We ran GGA-PBE on a WMo(100) slab (Cmmm) (t_film = 7.9 Å) and found that its mean density of states in a window of roughly ±0.2 eV centred on E_F is 1.291 states/eV per atom.
When Zn3CdTe4 (P63mc) is calculated with PBE0@PBE, the calculated VBM–CBM gap is 2.7 eV.